Simulation summary

SrAlGa4 [P6/mmm] was studied in AM05, where its ΔH_f equals -0.28 eV atom⁻¹.